Q: What does r2SCAN+rVV10 give for SrSmInS4 (space group Pnma) (remark: 4f levels left out)?
A: The calculated VBM–CBM gap is 2.12 eV.

Task: estimate the r2SCAN result for InGeSiSb (space group Cc).
Answer: calculated VBM–CBM gap 0.50 eV

Q: What does r2SCANh give for Li6ScZr2N5 (space group Cm)?
A: The calculated VBM–CBM gap is 1.53 eV.

Task: estimate the r2SCAN result for LiMgTiTaO6 (space group R3).
Answer: calculated VBM–CBM gap 4.04 eV

Q: What does PBEsol give for Na3Er4CuPd24O32 (space group R3) (remark: 4f levels left out)?
A: The calculated VBM–CBM gap is 0.00 eV.

Q: What does HSE06 give for CdSn27O42 (space group R3)?
A: The calculated VBM–CBM gap is 2.81 eV.

Q: What does HSE06 give for RuAs (space group Pnma)?
A: The calculated VBM–CBM gap is 0.00 eV.

Task: estimate the HSE06 result for SnGe6Si (space group P-42m).
Answer: calculated VBM–CBM gap 0.39 eV